Calculated properties

Q: What does r²SCAN give for BaCaAgAu (space group Amm2)?
A: The bulk modulus is 34 GPa.